1. HgTaS2 (space group #166): r2SCAN+rVV10 elastic constant (C11) 127 GPa, elastic constant (C12) 24.8 GPa, elastic constant (C13) 8.6 GPa, elastic constant (C33) 48.0 GPa, elastic constant (C44) 6.2 GPa, elastic constant (C14) 4.6 GPa
2. SrIrPdAl5 (space group #44): r2SCAN elastic constant (C44) 35.7 GPa, elastic constant (C55) 46.7 GPa, elastic constant (C66) 62.0 GPa